With HSE06 ΔSCF on r²SCAN geometries, we obtain for the La-C pair (La(Hf)–C(O)) in ordered Hf₀.₅Zr₀.₅O₂ (Pc, #7) (polar orthorhombic phase, Hf and Zr in alternate (001) planes, charge +1, on the O site with 2 Hf at 2.12 to 2.24 Å and 2 Zr at 2.15 to 2.26 Å, atom: O with 1 C at 1.50 Å, 2 Zr at 2.18 to 2.32 Å and 2 Hf at 2.30 to 2.76 Å, 1.5 Å from the defect) (remark: such values missed their lab check) an O 1s binding energy shift with respect to the corresponding site in the pristine bulk of 1.67 eV and an O 1s core-level binding energy shift relative to the average over O sites in the perfect crystal of 1.92 eV.
With r²SCAN ΔSCF, we obtain for the vacancy-Ti pair (V(Ga)–Ti(Ga)) in β-gallium oxide (charge -2, on the Ga site with 4 O at 1.84 to 1.87 Å, atom: O with 3 Ga at 1.89 to 1.94 Å, 2.0 Å from the defect) (remark: such values missed their lab check) an O 1s binding energy shift with respect to the corresponding site in the pristine bulk of -1.92 eV, an O 1s core-level binding energy shift relative to the average over O sites in the perfect crystal of -1.82 eV, an O 1s BE shift due to initial-state effects, relative to the same lattice site in the pristine bulk of -2.00 eV and a screening contribution to the O 1s binding-energy shift with respect to the corresponding site in the pristine crystal of 0.08 eV.
Calculations on an O atom (neighbours Zn at 1.98 Å (which has 3 O), In at 2.09 Å (5 O), In at 2.18 Å (6 O), In at 2.18 Å (4 O); 2.59 Å from the defect) at an O vacancy holding one H (charge +1; as H on metal; the missing O was bonded to 2 In and 2 Zn; nearest metals Zn at 1.8 Å, In at 2.0 Å, In at 2.5 Å, Zn at 2.7 Å and In at 3.5 Å) in amorphous indium gallium zinc oxide with an atomic ratio of In:Ga:Zn = 2:1:3 with HSE06 ΔSCF on r²SCAN geometries (remark: not checked against measurements; a learned potential made the glass; without the cell's charged background, about 0.2 eV higher per unit of positive charge) yield an O 1s XPS binding energy shift vs. the mean over O atoms in the defect-free film of 0.11 eV.
Calculations on an O atom (bonded to 3 Hf at 2.13 to 2.23 Å; 2.4 Å from the defect's centre; 2.5 Å into the amorphous HfO2 from the interface) at an O vacancy (charge 0; 0.4 Å into the amorphous HfO2 from the interface) in a stack of amorphous HfO2 on amorphous In3GaZn2O8 with r²SCAN ΔSCF on HSE06 geometries (remark: atoms' shifts narrowly missed their lab check; one small model of the interface) yield an O 1s chemical shift from the average binding energy in the bulk-like region of the amorphous HfO₂ in the absence of the defect of -0.09 eV.
With PBEsol ΔSCF on HSE06 geometries, we obtain for an O atom (bonded to 3 Hf at 1.98 to 2.16 Å; 1.6 Å from the defect's centre; 0.9 Å into the amorphous HfO2 from the SiO2/HfO2 interface nearest the channel's upper face) at an O vacancy (charge 0; 1.6 Å into the amorphous HfO2 from the SiO2/HfO2 interface nearest the channel's upper face) in a stack of HfO2/SiO2 on Si(001) (remark: atoms' shifts narrowly missed their lab check; one small model of the interface; atoms move off their sites; the defect has rebonded away from its first site; a final state kept from drawing electrons into an empty level; without the defect, a final state kept from drawing electrons into an empty level) an O 1s core-level shift relative to the same atom in the defect-free structure of -0.60 eV, an O 1s initial-state shift referenced to the same atom without the defect of -0.51 eV and a final-state contribution to the O 1s core-level shift relative to the same atom without the defect of -0.09 eV.
With HSE06 ΔSCF on r²SCAN geometries, we obtain for an O atom (neighbours In at 2.11 Å (which has 6 O), In at 2.11 Å (4 O), In at 2.12 Å (5 O), In at 2.44 Å (6 O); 2.63 Å from the defect) at interstitial H (charge -1; as H on metal; nearest metals In at 1.8 Å, In at 1.9 Å, In at 3.0 Å, In at 3.4 Å and Zn at 3.7 Å) in amorphous InZnO_x (In/Zn = 2/1) (remark: not checked against measurements; a learned potential made the glass; usually not the lowest form at this charge; includes a lasting rearrangement of the glass; without the cell's charged background, about 0.2 eV higher per unit of positive charge) an O 1s XPS binding energy shift vs. the mean over O atoms in the defect-free film of 0.12 eV.
Calculations on an O atom (bonded to C and Ti, and to Hf of the surface; one of 3 alike) of intact adsorbed Ti(OMe)4 on hydroxylated monoclinic HfO₂(1̄11) surface (2.3 terminal OH/nm², 2.3 bridging OH/nm²) (at a coverage of 0.76/nm²) with PBEsol ΔSCF on r²SCAN+rVV10 geometries (remark: not checked against measurements; a bond of the surface opens) yield a core-level O 1s binding-energy shift (relative to O bonded to C and Ti in gaseous Ti(OMe)4) of 0.44 eV.
Calculations on an O atom (bonded to 3 Al at 1.74 to 1.93 Å; 2.8 Å from the defect's centre; 3.1 Å into the amorphous Al2O3 from the electrode's outer plane) at H on O's site (1.0 Å outside the electrode's outer plane) in a stack of amorphous Al₂O₃ sandwiched between Mo(110) electrodes with 6.2 additional O atoms/nm² with PBEsol ΔSCF on r²SCAN geometries (remark: atoms' shifts narrowly missed their lab check; one small model of the interface; the stack has a lower, rebuilt form) yield an O 1s core-level shift relative to the same atom in the defect-free structure of 0.02 eV, an O 1s initial-state shift referenced to the same atom without the defect of 0.29 eV and a final-state contribution to the O 1s core-level shift relative to the same atom without the defect of -0.27 eV.